DFT results

[rVV10] PtHf₄Se₆Te₄ (P3m1), neutral Hf vacancy (site 4 of 4), periodic cell with 45 atoms: density of states within about 0.4 eV of the Fermi energy = 0.219 states/eV per atom
[r²SCAN] iron cobalt germanide Fe₂CoGe (F4̄3m), Cu replacing Fe (next to 4 Fe and 4 Ge), 12.5% Cu doping: density of states within about 0.4 eV of the Fermi energy = 0.504 states/eV per atom, spin polarization near EF = -24.71 %, cell spin magnetic moment = 22.23 μ_B, largest local spin magnetic moment μ_spin = 2.879 μ_B
[GGA-PBEsol] lanthanum ruthenium nickel silicide La₂RuNi₃Si₄ (P4̄m2), neutral Si vacancy (site 1 of 3), periodic cell with 30 atoms: density of states within about 0.4 eV of the Fermi energy = 0.565 states/eV per atom
[HSE] A15 Cr₃Ge, Au replacing Cr, sublattice concentration 1/24: density of states within about 0.4 eV of the Fermi energy = 0.544 states/eV per atom
[r²SCAN+D3(BJ)-ATM] intermetallic Sr₆Ga₉Al₁₃Zn₂ (C222), large pair separation: density of states within about 0.4 eV of the Fermi energy = 0.219 states/eV per atom, energy change ΔE on forming the pair from isolated defects = 0.076 eV
[LDA] Pt₃HfSe₅Te₃ (P3m1): density of states within about 0.4 eV of the Fermi energy = 0.318 states/eV per atom
[r²SCAN] intermetallic MgZrPd (P31m): density of states within about 0.4 eV of the Fermi energy = 0.795 states/eV per atom
[GGA-PBEsol] manganese iron silicide Mn₃Fe₂Si₃ (P6₃/mcm): density of states within about 0.4 eV of the Fermi energy = 1.076 states/eV per atom, spin polarization near EF = -3.08 %, largest local spin magnetic moment μ_spin = 0.816 μ_B
[HSE] Hf2Ti2Al3 (Cmmm), Zr substituting for Hf, 1 in 8: density of states within about 0.4 eV of the Fermi energy = 0.414 states/eV per atom
[HSE] intermetallic Nb₁₄WZn (P4/mmm), neutral Zn-on-Nb antisite (site 2 of 5), periodic cell with 32 atoms: density of states within about 0.4 eV of the Fermi energy = 0.818 states/eV per atom
[LDA (VWN)] cadmium platinum silicide CdPtSi (Pnma): density of states within about 0.4 eV of the Fermi energy = 0.324 states/eV per atom
[GGA-PBEsol] intermetallic Ti₃NbRu₃Co (Amm2), neutral Co vacancy, periodic cell with 32 atoms: density of states within about 0.4 eV of the Fermi energy = 0.664 states/eV per atom, spin polarization near EF = 12.50 %, cell spin magnetic moment = 2.359 μ_B, largest local spin magnetic moment μ_spin = 0.857 μ_B
[GGA-PBEsol] intermetallic Ba₃Mg₄La (P4/mmm): density of states within about 0.4 eV of the Fermi energy = 0.995 states/eV per atom
[OFR2] intermetallic LiCd₂La₃Pd₃ (Amm2): density of states within about 0.4 eV of the Fermi energy = 0.695 states/eV per atom
[HSE] Sr2AuCu3Sn4 (P-4m2), neutral Sn vacancy (site 1 of 3), 30-atom cell: density of states within about 0.4 eV of the Fermi energy = 0.358 states/eV per atom
[HSE] intermetallic Hf₂Cu₂Ga (P4/mbm): density of states within about 0.4 eV of the Fermi energy = 0.437 states/eV per atom